## HfO2/nitrided SiO2 on Si(001), Si atom (bonded to 1 H at 1.47 Å and 3 Si at 2.27 to 2.31 Å; 1.0 Å into the Si from the Si/SiO2 interface at the channel's upper face) in a stack
HSE06 hybrid DFT results
remark: one small model of the interface
IAO atomic charge of silicon in the electronic ground state: 0.09 e

## SiO₂ layer on the (110) surface of silicon, Si atom (bonded to 1 H at 1.58 Å, 1 O at 1.64 Å and 2 Si at 2.32 to 2.37 Å; bonded to the added H; 0.7 Å into the Si from the interface) at interstitial H (charge +1; 1.2 Å into the Si from the interface) in a stack
HSE06 hybrid DFT results
remark: one small model of the interface; includes a wider rearrangement of the stack
IAO atomic charge of silicon in the electronic ground state: 0.77 e

## nitrided SiO2 on the polar faces of 4H-SiC, Si atom (bonded to 3 O at 1.61 to 1.64 Å and 1 Si at 2.57 Å; 1.3 Å from the defect's centre; 4.9 Å into the amorphous SiO2 from the interface at the Si face (0001) of 4H-SiC) at an O vacancy (charge 0; 4.6 Å into the amorphous SiO2 from the interface at the Si face (0001) of 4H-SiC) in a stack
HSE06 hybrid DFT results
remark: one small model of the interface
IAO atomic charge of silicon in the electronic ground state: 1.43 e